Computed values

crystal & system & method & remark & Mo 3d5/2 core-level binding energy relative to EF (calibrated against one experimental peak) [eV] & Mo 3d5/2 core-level shift with respect to the substrate line [eV] \\
\hline
O-covered Mo(110) (0.50 ML, threefold sites, 2×1) & surface Mo atom (bonded to O and 10 Mo, and to O of the adsorbate; 1.0 Å below the adsorbate-free surface's top heavy atom) beside reacted Hf(OtBu)4 (split into C12H27HfO3 (on O) and C4H9O (on Mo)), adsorbed at an areal density of 0.55/nm² & RPBE ΔSCF on r2SCAN+rVV10 geometries & its lab check passed, but had no case like this; other products may be lower & 228.22 & 0.32 \\